Calculated properties

Compound & Symmetry & System & Method & Result \\
\hline
cuprite (Cu$_2$O) & - & complex of a Na substitutional on Cu and a Cu-site vacancy, charge -1, atom: Na with 4 O at 2.25 to 2.26 Å and 4 Cu at 2.82 to 2.83 Å, part of the defect & r2SCAN & net Bader charge on Na in the ground state 0.85 e \\
ZrC & Fm$\bar{3}$m & Na at an interstitial site & r2SCAN & Na Bader charge 0.70 e; Na site moment, m(Na) 0 μB; relaxation volume 16.3 Å³; shortest Na-C interatomic distance 2.16 Å; shortest Na-Zr interatomic distance 2.31 Å \\
Ni$_2$Si & Pnma & added Na atom, in a Ni site, the original Ni pushed off it & r2SCAN & Na Bader charge 0.76 e; Na site moment, m(Na) 0 μB; relaxation volume 26.3 Å³; shortest Na-Si interatomic distance 2.55 Å; shortest Na-Ni interatomic distance 2.63 Å \\